DFT results

compound & case & functional & remark & result \\
\hline
transition state of the gas-phase insertion TaH3Cp2 + SiHCl → TaH2(SiH2Cl)Cp2 & along the singlet reaction coordinate & ωB97X-D3(BJ) & - & imaginary frequency magnitude 212 cm-1; overall charge on the first reactant's atoms by Hirshfeld (stockholder) partitioning 0.39 e \\
uncoated beta-Mo₂N(001) & ordered monolayer of the carboxylic acid C13H26O2 (R-COOH → RCOO* + ½ H2, R = dodecyl) & rev-vdW-DF2 & this kind of calculation missed its lab check; r2SCAN+rVV10's magnetism here may be an artefact & grafting density σ with the lower energy per molecule (tested at 3.69 and 5.54) 5.54 molecules/nm² \\
reaction CH3C(CH2)CH2* → tmm* + H* on Hf/N-terminated HfN(100) & tmm: trimethylenemethane & optB88-vdW//rev-vdW-DF2 & not checked against measurements & surface reaction energy ΔE, each adsorbate in its own cell -0.24 eV \\
reaction Rh(cod)(Cp)* → Rh(Cp)* + cod* on Rh(211) precovered with 7.9 O per nm² & 1.78 nm² cell, cod: 1,5-cyclooctadiene & rev-vdW-DF2 & this method missed its lab check on clean surfaces' barriers; the surface itself rearranges; the layer rearranges into a higher form than its reference, and a lower one may exist; an adsorbate's ring lies on the surface, and has nearly left its metal; DFT didn't follow the whole path & barrier height from the adsorbed reactant to the transition state 1.04 eV \\